Task: estimate the HSE06 hybrid DFT result for an O atom (bonded to 1 Si at 1.62 Å and 2 Hf at 2.20 to 2.22 Å; 2.5 Å from the defect's centre; 0.2 Å into the amorphous HfO2 from the interface) at an O vacancy with added F (charge -1; 1.6 Å into the amorphous HfO2 from the interface) in a stack of amorphous SiO₂ with an amorphous HfO₂ overlayer (remark: one small model of the interface; includes a wider rearrangement of the stack; atoms move off their sites).
Answer: ground-state O partial charge from intrinsic atomic orbitals -0.87 e

Q: What does HSE06 hybrid DFT give for an O atom (bonded to 2 Si at 1.62 to 1.72 Å with an angle of 151°; 1.7 Å from the defect's centre; 0.2 Å into the amorphous SiO2 from the Si/SiO2 interface at the channel's upper face) at a Si dangling bond (backed by two Si and one O) (charge -1; at the Si/SiO2 interface at the channel's upper face) in a stack of HfO2/nitrided SiO2 on Si(001) (remark: one small model of the interface)?
A: The ground-state O partial charge from intrinsic atomic orbitals is -0.89 e.

Q: What does HSE06 hybrid DFT give for an O atom (bonded to 2 Si at 1.59 to 1.65 Å with an angle of 163°; 1.6 Å from the defect's centre; 0.3 Å into the amorphous SiO2 from the interface) at a Si dangling bond (backed by two Si and one O) (charge +1; 1.0 Å into the Si from the interface) in a stack of SiO₂ on (001)-oriented Si with 1.5% compressive biaxial strain applied (remark: one small model of the interface)?
A: The ground-state O partial charge from intrinsic atomic orbitals is -0.86 e.